* wurtzite gallium mononitride, Cu dopant on a Ga site, charge +1, spin 3/2, about C3v symmetry, nucleus: Ga with 4 N at 1.94 to 1.96 Å, 6.37 Å from the atom with the most spin, mean of 6 alike: DD-PBE0 on HSE06 geometries (remark: the isotropic part lacks core polarization) isotropic ⁶⁹Ga hyperfine coupling a -2.58 MHz, axial ⁶⁹Ga hyperfine coupling b (A∥ = a + 2b) 0.35 MHz